Simulation summary

hybrid DFT (HSE06) gives a zirconium–zirconium defect pair (Zr_Al–Zr_Al) in AlN (charge +1, spin 1/2, about Cs symmetry, nucleus: Al with 4 N at 1.85 to 1.90 Å, 3.25 Å from the atom with the most spin) a ²⁷Al nuclear quadrupole coupling constant (NQCC) of -3.62 MHz, an EFG asymmetry parameter η of 0.32, an atomic spin population (Voronoi partitioning) of 0.006 electrons, a PAW-sphere s spin population of the atom of 0.001 electrons, a l = 1 component of the spin population in the atom's PAW sphere of 0.002 electrons and a d contribution to the site's PAW-sphere spin magnetisation of 0.001 electrons.